With DFT-r2SCAN, we obtain for Sr$_{3}$Pd$_{3}$Si$_{2}$ (Pnma) an average QTAIM charge of Sr of 1.33 e, an average QTAIM charge of Pd of -1.19 e and an average QTAIM charge of Si of -0.21 e.
With DFT-r2SCAN, we obtain for Cs$_{4}$WF$_{10}$ (I4) an average QTAIM charge of Cs of 0.92 e, an average QTAIM charge of W of 3.50 e and an average QTAIM charge of F of -0.72 e.
Calculations on C$_{9}$H$_{7}$CrO$_{3}$ (P$\bar{1}$) with r²SCAN+rVV10 yield an average QTAIM charge of Cr of 1.21 e, an average QTAIM charge of H of 0.08 e, an average QTAIM charge of C of 0.21 e and an average QTAIM charge of O of -1.22 e.
Calculations on Ba3CeTh2As6 (C2/m) with r²SCAN+rVV10 yield an average QTAIM charge of Ba of 1.32 e, an average QTAIM charge of Ce of 1.69 e, an average QTAIM charge of Th of 2.02 e and an average QTAIM charge of As of -1.61 e.
Calculations on CaCePt$_{2}$As$_{2}$ (P$\bar{3}$m1) with DFT-r2SCAN yield an average QTAIM charge of Ca of 1.47 e, an average QTAIM charge of Ce of 1.71 e, an average QTAIM charge of Pt of -1.01 e and an average QTAIM charge of As of -0.58 e.
Calculations on rhombohedral RbK2Rh3F12 (R-3m, rhombohedral) with DFT-r2SCAN yield an average QTAIM charge of Rb of 0.91 e, an average QTAIM charge of K of 0.93 e, an average QTAIM charge of Rh of 1.69 e and an average QTAIM charge of F of -0.65 e.
Calculations on SrZrGeO5 (C2/c) with DFT-r2SCAN yield an average QTAIM charge of Sr of 1.66 e, an average QTAIM charge of Zr of 2.71 e, an average QTAIM charge of Ge of 2.45 e and an average QTAIM charge of O of -1.36 e.
Calculations on Ba$_{2}$Sr$_{6}$PdPt (Fm$\bar{3}$m) with DFT-r2SCAN yield an average QTAIM charge of Pd of -2.45 e and an average QTAIM charge of Pt of -2.69 e.
Calculations on Sc$_{2}$GeO$_{5}$ (C2/c) with DFT-r2SCAN yield an average QTAIM charge of Sc of 2.14 e, an average QTAIM charge of Ge of 2.48 e and an average QTAIM charge of O of -1.35 e.
With DFT-r2SCAN, we obtain for La2Cu2Ga (Immm) an average QTAIM charge of La of 1.19 e, an average QTAIM charge of Cu of -0.76 e and an average QTAIM charge of Ga of -0.85 e.
Calculations on Zn$_{4}$MnO$_{5}$ (P3m1) with r²SCAN+U yield an average QTAIM charge of Zn of 1.28 e, an average QTAIM charge of Mn of 1.43 e and an average QTAIM charge of O of -1.31 e.
Calculations on Y2Fe5Ni3B2 (P6mm) with DFT-r2SCAN yield an average QTAIM charge of Y of 1.66 e, an average QTAIM charge of Fe of -0.15 e, an average QTAIM charge of Ni of -0.43 e and an average QTAIM charge of B of -0.66 e.
Calculations on LaCuAlSi2 (I-4m2) with DFT-r2SCAN yield an average QTAIM charge of La of 1.40 e, an average QTAIM charge of Cu of -0.27 e, an average QTAIM charge of Al of 1.75 e and an average QTAIM charge of Si of -1.44 e.
With DFT-r2SCAN, we obtain for Ce$_{2}$TaIr$_{4}$Si$_{3}$ (P$\bar{4}$m2) an average QTAIM charge of Ce of 1.59 e, an average QTAIM charge of Ta of 1.31 e, an average QTAIM charge of Ir of -1.67 e and an average QTAIM charge of Si of 0.72 e.
With DFT-r2SCAN, we obtain for YFeGe$_{3}$ (Cmcm) an average QTAIM charge of Y of 1.70 e, an average QTAIM charge of Fe of 0.19 e and an average QTAIM charge of Ge of -0.63 e.
With r²SCAN+U, we obtain for SrLa2Co3O9 (P-1) an average QTAIM charge of Sr of 1.62 e, an average QTAIM charge of La of 2.17 e, an average QTAIM charge of Co of 1.67 e and an average QTAIM charge of O of -1.22 e.
With r²SCAN+rVV10, we obtain for C$_{12}$H$_{8}$MnN$_{6}$O$_{5}$ (P$\bar{1}$) an average QTAIM charge of Mn of 1.61 e, an average QTAIM charge of C of 0.72 e, an average QTAIM charge of O of -1.28 e, an average QTAIM charge of N of -1.00 e and an average QTAIM charge of H of 0.27 e.
With DFT-r2SCAN, we obtain for HfPt (Pnma) an average QTAIM charge of Hf of 1.84 e and an average QTAIM charge of Pt of -1.84 e.
With DFT-r2SCAN, we obtain for ordered Mg$_{0.5}$Zn$_{0.5}$Zr (P4mm) an average QTAIM charge of Mg of 1.19 e, an average QTAIM charge of Zr of 0.12 e and an average QTAIM charge of Zn of -1.44 e.
Calculations on La$_{5}$AlSi$_{2}$O$_{13}$ (Pm) with DFT-r2SCAN yield an average QTAIM charge of La of 2.21 e, an average QTAIM charge of Al of 2.54 e, an average QTAIM charge of Si of 3.30 e and an average QTAIM charge of O of -1.55 e.
With DFT-r2SCAN, we obtain for MnCuGa (P6$_{3}$/mmc) an average QTAIM charge of Mn of 0.62 e, an average QTAIM charge of Cu of -0.46 e and an average QTAIM charge of Ga of -0.16 e.
Calculations on Ca$_{2}$Rh$_{3}$Sn$_{5}$ (Cmc2$_{1}$) with DFT-r2SCAN yield an average QTAIM charge of Ca of 1.36 e, an average QTAIM charge of Rh of -1.12 e and an average QTAIM charge of Sn of 0.13 e.
With DFT-r2SCAN, we obtain for Co$_{2}$Pd (Fd$\bar{3}$m) an average QTAIM charge of Co of 0.17 e and an average QTAIM charge of Pd of -0.34 e.
With r²SCAN+rVV10, we obtain for K2TlGdI6 (C2) an average QTAIM charge of K of 0.83 e, an average QTAIM charge of Tl of 0.60 e, an average QTAIM charge of Gd of 1.89 e and an average QTAIM charge of I of -0.69 e.
Calculations on Ni$_{7}$Al$_{3}$ (C2/m) with DFT-r2SCAN yield an average QTAIM charge of Ni of -0.85 e and an average QTAIM charge of Al of 1.99 e.
Calculations on NbPt$_{2}$Se$_{3}$ (P2$_{1}$/m) with r²SCAN+rVV10 yield an average QTAIM charge of Pt of -0.30 e, an average QTAIM charge of Nb of 1.63 e and an average QTAIM charge of Se of -0.34 e.
Calculations on CrTaMoO$_{6}$ (C2/c) with r²SCAN+U yield an average QTAIM charge of Cr of 1.87 e, an average QTAIM charge of Ta of 3.00 e, an average QTAIM charge of Mo of 2.45 e and an average QTAIM charge of O of -1.22 e.
With r²SCAN+U+rVV10, we obtain for MnF4 (P21/c) an average QTAIM charge of Mn of 2.24 e and an average QTAIM charge of F of -0.56 e.
With DFT-r2SCAN, we obtain for La2Rh3Al5 (Ibam) an average QTAIM charge of La of 1.43 e, an average QTAIM charge of Rh of -2.74 e and an average QTAIM charge of Al of 1.07 e.
Calculations on LaYGa$_{6}$ (P$\bar{6}$m2) with DFT-r2SCAN yield an average QTAIM charge of La of 1.35 e, an average QTAIM charge of Y of 1.62 e and an average QTAIM charge of Ga of -0.50 e.
With r²SCAN+rVV10, we obtain for BiCu2AlSe4 (I-42m) an average QTAIM charge of Bi of 1.08 e, an average QTAIM charge of Cu of 0.42 e, an average QTAIM charge of Al of 2.20 e and an average QTAIM charge of Se of -1.03 e.
With DFT-r2SCAN, we obtain for SrMgCu (Immm) an average QTAIM charge of Sr of 1.23 e, an average QTAIM charge of Mg of 0.60 e and an average QTAIM charge of Cu of -1.84 e.